DFT results

[HSE] GaAuMg2Se4 (space group I-42m, tetragonal), neutral V_Ga, 32-atom cell (remark: doubtful): calculated widest band gap in the vicinity of the Fermi level = 1.550 eV, total spin magnetic moment of the cell = 2.994 μ_B
[HSE] BiHgAs, film, in (11-20) orientation,, about 8 Å thick, with Cd for the outermost Hg: calculated minimum direct band gap = 0.664 eV